Calculated properties

compound  space group  theory  formation energy [eV/atom]
rhombohedral YPdCuZn  R3m  r2SCAN  -0.5
tetragonal SrCoF4  I41/a  r2SCAN+U  -3.3
Sr2OBr2  Ibam  r2SCAN+rVV10  -2.7
Zr12ZnIn3  P4/mmm  r2SCAN  -0.3
trigonal Mg2ZnF6  P-3m1  r2SCAN  -3.3
monoclinic KAcCdSe3  P21/m  r2SCAN+rVV10  -1.6
hexagonal ScIrIn  P-62m  r2SCAN  -0.7
PmPo  Fm-3m  r2SCAN+rVV10  -1.3
orthorhombic Ta6CrRu5  Cmmm  r2SCAN  -0.3
monoclinic La10GaSi5  C2  r2SCAN  -0.7
trigonal Zr4Al2CN  P-3m1  r2SCAN  -1.0
tetragonal Y2ScPt4Ga3  P-4m2  r2SCAN  -1.1
triclinic KSrFe2I8  P1  r2SCAN+U+rVV10  -0.9
C14H16MgN2O12  P-1  r2SCAN+rVV10  -0.6
rhombohedral CsPaP2  R-3m  r2SCAN+rVV10  -1.0
rhombohedral BaRu(BO3)2  R-3c  r2SCAN  -2.3
cubic Y3AlN  Pm-3m  r2SCAN  -1.1
Tl3La2DyTe6  C2/m  r2SCAN+rVV10  -1.3
monoclinic Ba2AuZn6Al  C2/m  r2SCAN  -0.3
monoclinic Ca6AgAu3  P21/m  r2SCAN  -0.6
tetragonal NaHg2InS4  I-42m  r2SCAN+rVV10  -0.6
orthorhombic Pb2PdO6  Pnnm  r2SCAN  -0.8
orthorhombic Rb2LiVTe4  Fddd  r2SCAN+rVV10  -0.9
hexagonal Sm3MgAlS7  P63  r2SCAN  -2.1
tetragonal Co2PdGa3  P4/mmm  r2SCAN  -0.3
TbNiBC  P4/nmm  r2SCAN  -0.6
monoclinic Fe2Pd8Ge  C2/m  r2SCAN  -0.2
monoclinic LaY3Ti4O12  Pm  r2SCAN+U  -3.6
rhombohedral Mg2ZrSnO6  R3  r2SCAN  -2.8
monoclinic IrPd3B2  C2/m  r2SCAN  -0.2
trigonal Sr3Mn2PuO9  P-3m1  r2SCAN+U  -2.8
orthorhombic CaMgAgZn2  Imm2  r2SCAN  -0.2